PBE+D3(BJ) gives a freestanding sheet of tetradymite-type Sb2SeTe2 (R-3m) (layer count 1) a cleaving energy of 0.4 J/m2.
r2SCAN+D3(BJ)-ATM predicts that the (110) surface of tetragonal AgInSe2 (d_slab = 8.6 Å) has a surface formation energy of 0.4 J/m2.